[PBEsol] InGa2AlSb4 (I-4), neutral Sb on the Al site, 32-atom cell, from the pure elements: formation energy = 1.59 eV
[PBEsol] In5Se(010) slab (Cm), 5.8 Å film (remark: doubtful): near-Fermi-level density of states (DOS, window half-width ≈ 0.2 eV) = 0.361 states/eV per atom
[PBEsol+D3] MgZn2Se2Te (P3m1): calculated largest energy gap near the Fermi level = 0.553 eV, calculated E_gap (HOMO-LUMO) = 0.553 eV
[r2SCAN] FrAgGeF6 (P312), neutral F self-interstitial, 27-atom cell: total magnetic moment per cell = 1 Bohr magnetons, largest single-site spin moment (m_max) = 0.325 Bohr magnetons
[PBEsol] orthorhombic FeSi2, substitutional Co impurity at the Si site (site 1 of 2), 1 in 16: total magnetic moment per cell = 3.005 Bohr magnetons, largest single-site spin moment (m_max) = 1.333 Bohr magnetons
[HSE12] PbI2 (P3m1), isolated sheet, 2 layers: E_vac − E_VBM = 6.99 eV
[PBEsol] HfRh6Al5 (Cmmm) (remark: without LO-TO splitting): ω_max(Γ) = 370 1/cm
[PBEsol] Ru3IrNiAl5 (P4mm): near-Fermi-level density of states (DOS, window half-width ≈ 0.4 eV) = 0.503 states/eV per atom
[PET-OMAD-S (machine-learned potential)] SrRu2BGe2 (P4/mmm), neutral C at an interstitial site, 24-atom cell, from the pure elements: formation energy = 2.49 eV
[PBEsol+D3(BJ)] Na2LiPSe4 (I-4) (remark: doubtful: it includes the strain energy of another functional's geometry): ΔHf = -0.71 eV/atom
[r2SCAN+D3(BJ)] Nb4N5 (I4/m), B substituting for N (4-fold site), 1 in 20: substitution energy E_sub = 3.11 eV
[MS1] Cr6PdRh (Pm-3): near-Fermi-level density of states (DOS, window half-width ≈ 0.4 eV) = 1.247 states/eV per atom, mixing enthalpy with respect to Pm-3n Cr3Rh and Pm-3n Cr3Pd = -2.747 meV/atom
[r2SCAN+rVV10] Au2AgSn (P4/mmm): near-Fermi-level density of states (DOS, window half-width ≈ 0.4 eV) = 0.288 states/eV per atom
[PBEsol] CuMnSeTe (Cm), neutral Cu-on-Mn antisite, 32-atom cell: near-Fermi-level density of states (DOS, window half-width ≈ 0.4 eV) = 0.560 states/eV per atom, spin polarization P close to the Fermi level = 7.32 %, total magnetic moment per cell = 3.928 Bohr magnetons, largest single-site spin moment (m_max) = 3.888 Bohr magnetons
[PBEsol] ordered AlP0.875As0.125 (Amm2), neutral P vacancy (site 2 of 5), 32-atom cell: largest single-site spin moment (m_max) = 0.070 Bohr magnetons
[PBEsol] Cd2SnO4 (C2/m), neutral Cd vacancy, 28-atom cell, from the pure elements: formation energy = 4.88 eV